DFT results

Compound	Space group	System	Theory	Remark	Substitution energy E_sub [eV]
WAl3	Pmm2	Mo substituting for W, 1 in 8	HSE	-	-0.44
Hf2ZrVS8 (hafnium zirconium vanadium sulfide)	P2/m, no. 10	Cl-on-S substitution (next to 2 Hf and 1 V), 1 in 16	PET-OMat-S (machine-learned potential)	doubtful: it includes the strain energy of another functional's geometry	-1.08
ZrCo2Zn intermetallic	P4/mmm, no. 123	Cd-on-Zn substitution, 1 in 8	BEEF-vdW	doubtful: it includes the strain energy of another functional's geometry	0.88
CdCu2GeS3Te	Cm, no. 8	Cl-on-S substitution (site 1 of 2), 1 in 12	vdW-DF2	doubtful: it includes the strain energy of another functional's geometry	-0.30
Rb2Ag2ZrSe2Te2	C2	K substituting for Rb, 1 in 8	HSE	-	0.09
In5Ga2As7 (indium gallium arsenide)	P1, no. 1	Te-on-As substitution (site 7 of 7), 1 in 14	HSE	doubtful	0.71
Fe4IrCoGe2 (iron iridium cobalt germanide)	P-4m2, no. 115	As-on-Ge substitution, 1 in 8	PET-OMat-S (machine-learned potential)	-	0.54
TiPt2Ga intermetallic	Pmmn, no. 59	Zn-on-Ga substitution, 1 in 8	r2SCAN+D3(BJ)+SOC	doubtful: it includes the strain energy of another functional's geometry	0.00